Formula	Symmetry	Method	Superconducting critical temperature T_c (isotropic Migdal–Eliashberg, r2SCAN) [K]
ZrP	Fm-3m	isotropic Eliashberg theory in r²SCAN	5.9
Be2AlB4	Immm, No. 71	isotropic Eliashberg theory in r²SCAN	4.4